Simulation summary

Pt2AgS3 (space group P-3m1) was studied in r2SCAN meta-GGA, where its hole conductivity effective mass (directional harmonic mean) equals 0.628 m_0, its Hill-averaged shear modulus G_H equals 23.97 GPa, its Hill-averaged Young's modulus equals 64.57 GPa, its c11 equals 144.5 GPa, its c12 equals 58.56 GPa and its c13 equals 47.25 GPa.